{"compound": "CH₂CN* → CH₂* + CN* on Ni/Si-terminated NiSi(111)", "method": "r²SCAN+rVV10//rev-vdW-DF2", "remark": "not checked against measurements", "energy of reaction with all species adsorbed separately [eV]": 0.27}
{"compound": "interstitial H in amorphous In-Ga oxide (In:Ga = 2:1)", "system": "180-atom sample no. 1", "method": "r²SCAN + transition-state theory", "remark": "a learned potential made the glass; the activation energy is too high, to judge by measurements", "log10 of the defect diffusion coefficient in cm²/s for charge state +1 at 100 °C": -18.9, "log10 of the defect diffusion coefficient in cm²/s for charge state +1 at 200 °C": -15.3}
{"compound": "an O vacancy near the interface of Al2O3 on Ge(001)", "system": "0.4 Å into the amorphous Al2O3 from interface 1, the upper (001) face of Ge against Al2O3, at a site bonded to 1 Al + 2 Ge", "method": "hybrid DFT (HSE06)", "remark": "one site in one model; one charge is only metastable; includes a wider rearrangement of the stack; the carrier is trapped on other atoms nearby; its rebonding leaves an atom further out short of a bond; not converged with the cell's size; this method missed its lab check; includes rebonding", "ΔQ (0/-2) [amu^½ Å]": 24.1}
{"compound": "Ge(110)-H surface (one H on each top Ge atom) at an adsorbed HCl coverage of 0.7 per nm²", "system": "reaction HCl(g) → HCl(surface, split or whole), cell area 1.36 nm²", "method": "HSE06//r²SCAN+rVV10", "remark": "r2SCAN+rVV10 missed its lab check on metals; a rebuilt layer, which a real surface needn't reach", "mean differential reaction energy over the range from zero to this coverage [eV]": 0.08}
{"compound": "a-HfO₂", "system": "reaction Hf-O + H2S → Hf-SH + H-O of one molecule with one Hf-O bond, single reaction site picked for a low TS: breaking bond 2.12 Å, first shell of attacked Hf 7 O, first shell of leaving O 3 Hf, angles to the bond at leaving atom 103° and 141°", "method": "transition-state theory on r²SCAN+rVV10", "remark": "not checked against measurements; a learned potential made the glass; other bonds change too; the search is unsure in glasses with a metal; the attacked bond doesn't fully break; a higher saddle may lie on the way; no tunnelling or back reaction", "log10 of the first-order rate constant in s⁻¹ at 400 °C for a molecule adjacent to the bond": 6.7, "log10 of the number of reactions per bond per second at 400 °C when equilibrated with the gas at 1 bar": -5.2, "log10 of the first-order rate constant in s⁻¹ at 900 °C for a molecule adjacent to the bond": 9.5, "log10 of the number of reactions per bond per second at 900 °C when equilibrated with the gas at 1 bar": -1.1}
{"compound": "Zr", "space_group": "P6₃/mmc, no. 194", "system": "Bi diffusing by the vacancy mechanism, Zr-site substitutional–vacancy pair, vacancy also on the Zr site", "method": "RPBE on r²SCAN geometries", "remark": "the same calculation in r2SCAN missed its lab check on differences between solutes", "intrinsic diffusion activation energy (equilibrium vacancies) [eV]": 2.49, "Ea for diffusion at constant cv [eV]": 0.44}
{"compound": "O vacancy holding one H in amorphous In-Hf oxide (In:Hf = 5:1)", "system": "avg. over sites", "method": "HSE06 + transition-state theory with r²SCAN prefactors", "remark": "a learned potential made the glass; not checked against measurements; in r2SCAN it would probably ionise first at some sites", "order of magnitude (log10) of the per-second rate of the lowest-barrier hop from H on metal to hydroxyl at 100 °C, charge +1": -2.5, "order of magnitude (log10) of the per-second rate of the lowest-barrier hop from H on metal to hydroxyl at 250 °C, charge +1": 1.9, "order of magnitude (log10) of the per-second rate of the lowest-barrier hop from H on metal to hydroxyl at 400 °C, charge +1": 4.4}
{"compound": "Ge₄Se₃S", "space_group": "P-1, no. 2", "system": "point defect Ru(Ge), ordered alloy phase, 2i site with 1 S and 2 Se in the first coordination shell, ⟨d⟩ = 2.53 Å, atoms exchanged with pure-element reservoirs", "method": "rev-vdW-DF2 with HSE06 band edges", "remark": "not checked against measurements", "defect formation energy at mid-gap [eV]": 1.09, "equilibrium charge state for a mid-gap Fermi level [e]": 0.00}